DFT results

Q: What does r2SCAN meta-GGA give for LaCo2Al5 (Immm)?
A: The second-order elastic constant C11 is 177 GPa, the second-order elastic constant C12 is 70.1 GPa, the second-order elastic constant C13 is 43.9 GPa, the second-order elastic constant C22 is 199 GPa, the second-order elastic constant C23 is 79.2 GPa and the second-order elastic constant C33 is 135 GPa.

Q: What does r²SCAN+rVV10 give for ZnC₆H₂O₄N₂·2H₂O (P1̄, no. 2)?
A: The second-order elastic constant C44 is 17.3 GPa, the second-order elastic constant C55 is 36.2 GPa, the second-order elastic constant C66 is 15.1 GPa, the second-order elastic constant C14 is 8.6 GPa, the second-order elastic constant C15 is -36.4 GPa and the second-order elastic constant C16 is -18.3 GPa.

Q: What does r2SCAN meta-GGA give for Y₂RhAs (Amm2, no. 38)?
A: The second-order elastic constant C44 is 40.2 GPa, the second-order elastic constant C55 is 62.6 GPa and the second-order elastic constant C66 is 60.9 GPa.

Task: estimate the r2SCAN meta-GGA result for Fe4RhPt (Cmmm).
Answer: second-order elastic constant C44 118 GPa, second-order elastic constant C55 49.0 GPa and second-order elastic constant C66 119 GPa

Task: estimate the r2SCAN meta-GGA result for MgZn₂S₃ (Cmc2₁, no. 36).
Answer: second-order elastic constant C44 26.2 GPa, second-order elastic constant C55 24.5 GPa and second-order elastic constant C66 27.5 GPa

Q: What does r2SCAN meta-GGA give for MnAg2Au8 (C2/m)?
A: The second-order elastic constant C11 is 180 GPa, the second-order elastic constant C12 is 127 GPa, the second-order elastic constant C13 is 108 GPa, the second-order elastic constant C22 is 164 GPa, the second-order elastic constant C23 is 125 GPa and the second-order elastic constant C33 is 183 GPa.

Task: estimate the r2SCAN meta-GGA result for Zr₆ZnO (P1̄, no. 2).
Answer: second-order elastic constant C24 26.7 GPa, second-order elastic constant C25 -1.6 GPa, second-order elastic constant C26 -2.7 GPa, second-order elastic constant C34 4.4 GPa, second-order elastic constant C35 -11.4 GPa and second-order elastic constant C36 7.3 GPa

Q: What does r²SCAN+rVV10 give for RbNaZn₂Sb₂ (P3̄m1, no. 164)?
A: The second-order elastic constant C11 is 101 GPa, the second-order elastic constant C12 is 28.9 GPa, the second-order elastic constant C13 is 10.8 GPa, the second-order elastic constant C33 is 28.8 GPa, the second-order elastic constant C44 is 14.9 GPa and the second-order elastic constant C14 is 4.8 GPa.

Task: estimate the r2SCAN meta-GGA result for Mo₂Rh₅Ir (Amm2, no. 38).
Answer: second-order elastic constant C44 162 GPa, second-order elastic constant C55 135 GPa and second-order elastic constant C66 130 GPa

Task: estimate the r2SCAN meta-GGA result for Pd₈Ge₂Se (C2/m, no. 12).
Answer: second-order elastic constant C44 56.5 GPa, second-order elastic constant C55 25.0 GPa, second-order elastic constant C66 47.0 GPa, second-order elastic constant C15 -11.0 GPa, second-order elastic constant C25 7.9 GPa and second-order elastic constant C35 0.4 GPa

Q: What does r²SCAN+rVV10 give for C₁₅H₁₄BrNO₄ (P1, no. 1)?
A: The second-order elastic constant C24 is -3.4 GPa, the second-order elastic constant C25 is -1.5 GPa, the second-order elastic constant C26 is 6.0 GPa, the second-order elastic constant C34 is -1.8 GPa, the second-order elastic constant C35 is -0.3 GPa and the second-order elastic constant C36 is 0.6 GPa.

Q: What does r2SCAN meta-GGA give for Y₂MoO₄(SeO₃)₂ (P1̄, no. 2)?
A: The second-order elastic constant C24 is -5.5 GPa, the second-order elastic constant C25 is 3.0 GPa, the second-order elastic constant C26 is 4.9 GPa, the second-order elastic constant C34 is 1.6 GPa, the second-order elastic constant C35 is -16.9 GPa and the second-order elastic constant C36 is 2.6 GPa.

Q: What does r2SCAN meta-GGA give for Ni₃IrB₂ (C2/m, no. 12)?
A: The second-order elastic constant C11 is 369 GPa, the second-order elastic constant C12 is 230 GPa, the second-order elastic constant C13 is 153 GPa, the second-order elastic constant C22 is 241 GPa, the second-order elastic constant C23 is 204 GPa and the second-order elastic constant C33 is 422 GPa.

Q: What does r²SCAN+rVV10 give for La6As2TeS3 (C2/m)?
A: The second-order elastic constant C44 is 77.7 GPa, the second-order elastic constant C55 is 33.8 GPa, the second-order elastic constant C66 is 29.1 GPa, the second-order elastic constant C15 is 22.7 GPa, the second-order elastic constant C25 is -11.8 GPa and the second-order elastic constant C35 is -9.9 GPa.

Task: estimate the r²SCAN+rVV10 result for Sn₆Te₅S (C2/m, no. 12).
Answer: second-order elastic constant C46 22.7 GPa

Q: What does r2SCAN meta-GGA give for SmRu₂CP (Cmcm, no. 63)?
A: The second-order elastic constant C11 is 275 GPa, the second-order elastic constant C12 is 143 GPa, the second-order elastic constant C13 is 133 GPa, the second-order elastic constant C22 is 388 GPa, the second-order elastic constant C23 is 126 GPa and the second-order elastic constant C33 is 342 GPa.

Q: What does r2SCAN meta-GGA give for Sc₄PtZnGa₂ (R3̄m, no. 166)?
A: The second-order elastic constant C11 is 172 GPa, the second-order elastic constant C12 is 66.5 GPa, the second-order elastic constant C13 is 50.4 GPa, the second-order elastic constant C33 is 192 GPa, the second-order elastic constant C44 is 39.1 GPa and the second-order elastic constant C14 is -20.6 GPa.

Task: estimate the r2SCAN meta-GGA result for Sr3Al (P4/mmm).
Answer: second-order elastic constant C11 34.9 GPa, second-order elastic constant C12 7.4 GPa, second-order elastic constant C13 13.1 GPa, second-order elastic constant C33 25.2 GPa, second-order elastic constant C44 13.6 GPa and second-order elastic constant C66 13.5 GPa

Task: estimate the r2SCAN meta-GGA result for TaRhGa (P-62m).
Answer: second-order elastic constant C11 367 GPa, second-order elastic constant C12 172 GPa, second-order elastic constant C13 141 GPa, second-order elastic constant C33 338 GPa and second-order elastic constant C44 87.1 GPa

Q: What does r²SCAN+U give for NaMnF₃ (Pnma, no. 62)?
A: The second-order elastic constant C44 is 21.6 GPa, the second-order elastic constant C55 is 33.1 GPa and the second-order elastic constant C66 is 27.8 GPa.

Q: What does r²SCAN+rVV10 give for C₂H₆MgO₆ (Pbca, no. 61)?
A: The second-order elastic constant C11 is 41.2 GPa, the second-order elastic constant C12 is 22.0 GPa, the second-order elastic constant C13 is 25.2 GPa, the second-order elastic constant C22 is 104 GPa, the second-order elastic constant C23 is 61.0 GPa and the second-order elastic constant C33 is 91.2 GPa.

Task: estimate the r²SCAN+rVV10 result for C₁₃H₁₈O₂ (P1̄, no. 2).
Answer: second-order elastic constant C24 -1.7 GPa, second-order elastic constant C25 0.0 GPa, second-order elastic constant C26 0.5 GPa, second-order elastic constant C34 -3.3 GPa, second-order elastic constant C35 0.6 GPa and second-order elastic constant C36 -1.2 GPa

Task: estimate the r²SCAN+U result for MnTaNbO₆ (P2₁2₁2, no. 18).
Answer: second-order elastic constant C44 62.3 GPa, second-order elastic constant C55 76.7 GPa and second-order elastic constant C66 82.7 GPa

Q: What does r²SCAN+rVV10 give for BaTe₂ (C2/m, no. 12)?
A: The second-order elastic constant C11 is 51.3 GPa, the second-order elastic constant C12 is 12.4 GPa, the second-order elastic constant C13 is 13.5 GPa, the second-order elastic constant C22 is 71.7 GPa, the second-order elastic constant C23 is -0.4 GPa and the second-order elastic constant C33 is 59.8 GPa.